the reaction Mo(CO)6(g) + 2 SiH3CH3(g) → MoSi2(s) + 6 CO(g) + 2 H2(g) + 2 CH4(g)
functional: r2SCAN+rVV10//rev-vdW-DF2
remark: this method missed its lab check, putting depositions too far uphill
electronic contribution to the reaction energy: 2.90 eV
Gibbs free energy of reaction at 200 °C and 1 bar partial pressure of each gas: -1.65 eV
Gibbs free energy of reaction at 300 °C and 1 bar partial pressure of each gas: -2.54 eV
Gibbs free energy of reaction at 400 °C and 1 bar partial pressure of each gas: -3.41 eV

wurtzite GaN with Gd on 33.3% of the cation sites, (0001) film at -2% biaxial strain, one quasi-random Ga32Gd16N48 cell, single domain
functional: PBEsol
remark: the same calculation in r2SCAN+rVV10 missed its lab check
effective piezoelectric coefficient d33,f of a clamped film along the film normal: 4.24 pm/V

the gas-phase dissociative electron attachment e⁻ + InH3(PMe3) → InH2(PMe3) + H⁻
functional: CCSD(T)//ωB97X-D3(BJ)
remark: not checked against measurements
thermochemical threshold at 0 K: 2.40 eV

gas-phase reaction Zr(NMe2)(OMe)3 → Zr(OMe)3 + NMe2
functional: a collision-limit estimate on CCSD(T)//PBE0-D3(BJ)
remark: not checked against measurements
log10 of an upper bound on the high-pressure rate constant in s⁻¹ at 200 °C: -19.6
log10 of an upper bound on the high-pressure rate constant in s⁻¹ at 300 °C: -12.8
log10 of an upper bound on the high-pressure rate constant in s⁻¹ at 400 °C: -7.9

breaking of the Si–N bond by two molecules of aqueous HF in a Si(NH2)2(OH)-NHSiH3 cluster representing silicon nitride, 3 further explicit waters, etchant at 1 mol/L, its parts already together, an alternative to the lowest path found, associative path
functional: LC-ωPBE-D3(BJ)/SMD//B3LYP-D4
remark: this method missed its lab check; ωB97M-V's Si-N barriers are far below those from measured etch rates
Δ‡G at 25 °C (greatest increase from the reactants or any preceding local minimum): 58.1 kJ mol⁻¹

φ-AgIn2 (No. 140)
functional: r2SCAN+SOC + Boltzmann transport
remark: the same calculation in r2SCAN missed its lab check
ρa(673 K), phonon-limited: 29.9 μΩ·cm
c-axis phonon-limited resistivity at 673 K: 32.6 μΩ·cm
phonon-limited electrical resistivity at 673 K, averaged over directions: 30.8 μΩ·cm

methyl-functionalized amorphous SiO2 (model of SiOCH) with 2.8 Si-CH3/nm² and 1.4 OH/nm², reaction O-[C3H9Si]* + CoCp2 → O-Co(C5H5)* + [C3H9Si]C5H5 (CoCp2 = bis(cyclopentadienyl)cobalt) at a full inhibitor layer of (dimethylamino)trimethylsilane (bound by SiMe3(NMe2) + H* → SiC3H9* + C2H7N; 0.7 per nm²), 1.45 nm² cell, gas at 10 Pa
functional: transition-state theory on HSE06-D3(BJ)//r2SCAN+rVV10
remark: not checked against measurements; a higher saddle may lie on the way; from a constrained structure, not a true saddle; one patch of a glass that a learned potential made; the slab may have a lower form; with estimated vibrations
log10(k/s⁻¹) from the adsorbed state at 250 °C: -18.5

CuAl2 (I4/mcm), Ru on Al's site
functional: r2SCAN
Ω_rel (supercell size: 192 sites): -5.5 Å3
distance from the point-defect atom to the closest aluminum atom: 2.45 Å
off-center displacement of the Ru defect atom: 0.31 Å
Bader net charge of the ruthenium atom forming the defect: -1.57 e

HCl adsorbate on γ-phase TiAl(110) with Al termination
functional: r2SCAN+rVV10//rev-vdW-DF2
remark: the same calculation in rev-vdW-DF2 missed its lab check; the slab's lower magnetic state isn't used
adsorption energy (negative values indicate binding): -0.24 eV

gaseous As(iBu)Cl2
functional: PBE0-D3(BJ)
central-atom-to-ligand As-C distance: 1.962 Å
central-atom-to-ligand As-Cl distance: 2.185 Å
central As atomic charge from intrinsic atomic orbitals: 0.73 e
central-atom As charge from Bader charge analysis: 1.19 e

ligand substitution [Ni(H2PO4)(H2O)5]⁺ + H2PO4⁻ → [Ni(H2PO4)2(H2O)4] + H2O in aqueous solution, ligand, in any protonation state: phosphate
functional: ωB97M-V/C-PCM//B3LYP-D4 with no outer waters
remark: the same calculation in ωB97M-V/SMD missed its lab check
log K for binding at 25 °C: 9.2

SiO2 on the polar faces of 4H-SiC (model 2), Si atom (bonded to 3 C at 1.81 Å; 0.0 Å from the defect's centre; 1.1 Å into the 4H-SiC from the interface at the Si face (0001) of 4H-SiC) at a Si dangling bond (backed by three C) (charge +1; 1.1 Å into the 4H-SiC from the interface at the Si face (0001) of 4H-SiC) in a stack
functional: HSE06 ΔSCF
remark: atoms' shifts narrowly missed their lab check; one small model of the interface; the frozen core made Si's shifts 12% too large in test molecules
Si 2p binding energy shift with respect to the same atom without the defect: 1.91 eV

clean Si(001)-2×1, with its top layer of Ge, reaction Si2H6(g) → SiH3* + SiH3* (dissociative adsorption; the two halves go to neighbouring atoms of two dimers in one row) at whichever two nearby dimer atoms give the lowest path (bare Ge and bare Ge), 2.36 nm² cell
functional: HSE06-D3(BJ)//r2SCAN+rVV10
remark: not checked against measurements
E_ads of the unreacted molecule (negative = bound): -0.75 eV
product energy referenced to the separated reactants: -1.92 eV
ΔE_rxn from the separated reactants to the product, at the most favourable site found: -2.18 eV

H interstitial near where pseudomorphic Al0.25Ga0.75N meets the (0001) face of GaN, 0.1 Å into the Al0.25Ga0.75N from interface 2, the N face, (000-1), of GaN against Al0.25Ga0.75N, bonded to 1 Ga + 1 N at charge +1, bonded to 1 Al + 2 Ga at charge -1
functional: HISS
remark: one site in one model; shallow levels aren't counted
equilibrium trap charge state with the Fermi level at Ev of GaN: 1 e
favored charge state under n-type-limit conditions, EF = EC of GaN: -1 e

ZrO2 in the tetragonal P42/nmc structure with Ba replacing 6.25% of the cations, charge-balanced by vacancies on 3.12% of the O sites, clamped to the polar phase's (111) plane at -2% biaxial strain, in its own lowest orientation, one quasi-random Zr30Ba2O62 cell
functional: r2SCAN+rVV10
remark: not checked against measurements; the tetragonal cell is distorted, and is tetragonal only on average
tr(ε∞)/3: 4.99

monoclinic HfO2 (No. 14), C(O)–Si(Hf) complex, charge +2, on the O site with 3 Hf at 2.04 to 2.14 Å
functional: r2SCAN
net Bader charge of one oxygen atom located 1.9 Å from the centre of the defect: -1.19 e
net Bader charge of one oxygen atom located 2.0 Å from the centre of the defect: -1.24 e
net Bader charge of one oxygen atom located 2.3 Å from the centre of the defect: -1.47 e
net Bader charge of one oxygen atom located 2.4 Å from the centre of the defect: -1.48 e
net Bader charge of one hafnium atom located 2.7 Å from the centre of the defect: 2.55 e
net Bader charge of one oxygen atom located 2.7 Å from the centre of the defect: -1.48 e